Computed values

r2SCAN+U predicts that ScGa<sub>2</sub>MoO<sub>6</sub> in C2/c, monoclinic has a 1D u<sub>rms</sub>(Sc) at 298 K of 0.069 Å, a 1D u<sub>rms</sub>(Ga) at 298 K of 0.066 Å, a 1D u<sub>rms</sub>(Mo) at 298 K of 0.058 Å and a 1D u<sub>rms</sub>(O) at 298 K of 0.077 Å.

DFT (r2SCAN) gives Ba<sub>2</sub>MgH<sub>6</sub> in P-3m1, trigonal a 1D u<sub>rms</sub>(Ba) at 298 K of 0.095 Å, a 1D u<sub>rms</sub>(Mg) at 298 K of 0.099 Å and a 1D u<sub>rms</sub>(H) at 298 K of 0.164 Å.

r2SCAN+U gives SrFeF<sub>5</sub> in C2/c, monoclinic a 1D u<sub>rms</sub>(Sr) at 298 K of 0.093 Å, a 1D u<sub>rms</sub>(Fe) at 298 K of 0.087 Å and a 1D u<sub>rms</sub>(F) at 298 K of 0.161 Å.

DFT (r2SCAN) gives Ir3S8 in R-3 a 1D u<sub>rms</sub>(Ir) at 298 K of 0.053 Å and a 1D u<sub>rms</sub>(S) at 298 K of 0.065 Å.